First-principles data

| crystal | symmetry | system | functional | result | expt. |
|---|---|---|---|---|---|
| rhombohedral MgGa2HfO6 | R3 | - | rSCAN | calculated smallest direct gap 4.401 eV | - |
| orthorhombic ordered In0.6Ga0.4P0.4As0.6 | Imm2 | -3.6% biaxial strain in the (010) plane, other dimensions held | HSE06 | calculated smallest direct gap 1.326 eV; energy relative to the unstrained cell 37.13 meV/atom; mean in-plane stress, positive in tension -7.209 GPa | - |
| monoclinic GeSiO3 | P2/c | on the lattice of SnSiO3 | DD-RSH-CAM | calculated smallest direct gap 5.778 eV | - |
| orthorhombic C2H6Cl5TaTe | Cmc21 | at 1 GPa | HSE06+D3(BJ) | calculated smallest direct gap 2.653 eV; hole mass (harmonic mean over directions) 1.450 m_e | - |
| triclinic ordered Mg0.25Cd0.375Hg0.375Se0.25Te0.75 | P1 | - | HSE06 | calculated smallest direct gap 0.956 eV | - |
| Mg2PN3 | Cmc21 | -0.75% uniaxial strain along [001] | WC | calculated smallest direct gap 4.401 eV | - |
| orthorhombic Cu2ZnSnS4 (CZTS) | Fmm2 | - | evGW0@r2SCAN | calculated smallest direct gap 0.646 eV | - |
| orthorhombic ordered Ga0.75Al0.25P0.75As0.25 | Pmm2 | - | LDA | calculated smallest direct gap 1.396 eV | - |
| Li2HgSiSe4 | Pmn21 | - | r2SCAN | calculated smallest direct gap 1.845 eV | - |
| orthorhombic CBr2Se4 | Pna21 | at 0.5 GPa | rVV10 | calculated smallest direct gap 1.089 eV | - |
| tetragonal BaTiO3 | P4mm | -2.4% uniaxial strain along [110] | LDA | calculated smallest direct gap 2.108 eV | unstrained BaTiO3 (tetragonal, P4mm): smallest direct gap = 3.05 eV (single crystal, 298 K, from k^2 extrapolation, optical absorption edge) |
| KPbF3 | Pm-3m | - | TPSS | calculated smallest direct gap 3.231 eV | - |